MgO (space group Fm-3m), vacancy of Mg next to a vacancy of O, charge -1, spin 1/2, about C4v symmetry, nucleus: Mg with 5 O at 2.02 to 2.14 Å, 3.12 Å from the atom with the most spin, mean of 4 alike
functional: PBEsol on HSE06 geometries
²⁵Mg NQCC: 7.37 MHz
net spin within the atom's Voronoi cell: 0.136 electrons